First-principles data

r2SCAN gives Ca3Si2O7 (P21/c) an enthalpy of formation of -3.30 eV per atom. In experiments on Ca3Si2O7 (P21/c), the formation enthalpy is -3928 kJ/mol (298 K).

r2SCAN predicts that CdRh2O4 (Fd-3m) has an enthalpy of formation of -1.06 eV per atom.

PBEsol predicts that Li6Sr5 (#65) (wavelength: 555, thickness: 10) has a color coordinate b* of 5, a CIELAB chroma of 5, a flat-surface solar absorptance of 19 %, a light transmittance τ_v of a layer of thickness 10 nm under daylight illumination of 71.8 %, a photon-energy span of the hyperbolic band of 0.00 eV and a reflectance difference between polarizations at 555 nm of 5 points.

r2SCAN predicts that N3Sc2Zr (#71) has a spin polarization of the current (negative for minority spin) of 0.00 %, a lowest intraband plasma frequency over all polarization directions of 5.21 eV, a largest principal plasma frequency of 5.73 eV, a bulk resistivity times mean free path, ρ_0λ of 14.1 10⁻¹⁶ Ω m², a resistivity–mean free path product along the most favorable axis of 13.2 10⁻¹⁶ Ω m² and a ρλ figure of merit along the least favorable axis of 15.4 10⁻¹⁶ Ω m².

r2SCAN+U+rVV10, with HSE06's ε∞ predicts that Mg2NiO6W (#146) has a maximum phonon frequency ω_max at Γ (with NAC) of 835 1/cm and a total hyperbolic bandwidth of 279 1/cm.

r2SCAN with the gap of HSE06, with independent particles gives As2Ba2Zn (#72) a max. principal optical refractive index extrapolated to zero photon energy of 3.13 and an oscillator energy in the single-oscillator model of refractive index dispersion of 3.3 eV.

harmonic phonons in HSE06 (with PBEsol+U's Born charges) gives Ca3Mo2O7 (#36) a HSE06 rms displacement of O along one axis at 298 K of 0.083 Å and a centroid of the O partial phonon DOS (HSE06) of 409 1/cm.

HSEsol gives antifluorite disodium oxide a calculated electronic band gap of 3.53 eV.